With LDA, we obtain for C1 Hf1 N1 Zr1 [P3m1] a density of states within about 0.2 eV of the Fermi level of 0.432 states/eV per atom and a mean Fermi velocity of 4.051 10⁵ m/s. With PBEsol, we obtain for Bi1 Li2 O6 V1 [R3] a volume of 10.4 Å³ per atom. Calculations on 1T-RhTe2 [P-3m1] with MACE-MPA-0 (machine-learned potential) (remark: without LO-TO splitting) yield a top optical phonon of 172 cm⁻¹. In experiments on ScRh (Pm-3m), the band gap is 0 eV (CsCl type, a metal, no gap). Calculations on B2 ScRh [Pm-3m] with LDA yield a theoretical band gap of 0.00 eV.